When Rb5AlO4 (Pca21, No. 29) is calculated with HSE06, the theoretical smallest direct band-gap energy Eg,dir is 2.92 eV.

When BiCdTeI3 (P3m1, No. 156) is calculated with r2SCAN, the bulk modulus is 12 GPa.

When KTaSe2 (P63/mmc, No. 194) (temperature: 300) is calculated with HSE06, the lattice contribution to the thermal conductivity at room temperature, maximum over all directions (Boltzmann transport, HSE06) is 10.33 W m-1 K-1, the mean phonon thermal conductivity κph at room temperature for isotopically pure material (Boltzmann transport, HSE06) is 7.99 W m-1 K-1, the HSE06-BTE ratio of four-phonon to total scattering for heat-conducting modes at room temperature is 5.7 %, the κ-weighted median phonon MFP (HSE06, BTE, 300 K) is 30.8 nm, the κph(300 K) along a from HSE06 Boltzmann transport calculations is 10.33 W m-1 K-1 and the phononic thermal conductivity κph parallel to the crystallographic b axis at room temperature from the BTE at the HSE06 level is 10.33 W m-1 K-1.

We ran r2SCAN on Mo6IrGe (Pm-3, No. 200) and found that its formation energy is -0.14 eV per atom.

When InSi2P (Pca21, No. 29) is calculated with r2SCAN+rVV10 (remark: without LO-TO splitting), the highest optical phonon frequency at Γ is 498 cm⁻¹.

When SiTe2O8 (P-1) is calculated with HSE06, the theoretical bandgap energy is 3.63 eV.

We ran r2SCAN on AuAlO2 (R-3m, No. 166) (temperature: 300) and found that its κL along the highest-κ direction at room temperature (r2SCAN, BTE) is 40.39 W m-1 K-1, its r2SCAN-BTE orientationally averaged lattice thermal conductivity at room temperature in the isotopically pure limit is 38.80 W m-1 K-1, its proportion of heat-carrying phonon scattering due to four-phonon interactions in an r2SCAN BTE calculation at room temperature is 11.7 %, its r2SCAN BTE mean free path Λ50 at 50% thermal conductivity accumulation at room temperature is 48.0 nm, its lattice contribution to the thermal conductivity along a at room temperature (Boltzmann transport, r2SCAN functional) is 40.39 W m-1 K-1 and its component of the lattice thermal conductivity tensor along b at room temperature (DFT-r2SCAN, BTE) is 40.39 W m-1 K-1.

When Cd3Te2S (Cc) is calculated with r2SCAN, the formation energy is -0.63 eV per atom.

We ran r2SCAN+U with the gap of HSE06, with independent particles on NbVO3F (Cc, No. 9) and found that its optical constant k of the film at 193 nm is 0.96 and its optical constant n of the film at a wavelength of 193 nm is 2.28.

When Hf3Ti2PbB8 (P-6m2, No. 187) is calculated with r2SCAN, the magnetic moment per atom is 0.00 Bohr magnetons per atom.

When Co3NiSi4 (R3, No. 146) is calculated with r2SCAN, the crystal density is 6.79 g/cm^3, the energy above the lowest-energy combination of other phases is 13 meV atom⁻¹, the energy of cohesion is 5.15 eV per atom and the density of states at the Fermi level is 0.41 per eV per atom.

We ran r2SCAN+rVV10 on MgZnGe2P4 (I-4, No. 82) and found that its theoretical bandgap energy is 1.52 eV.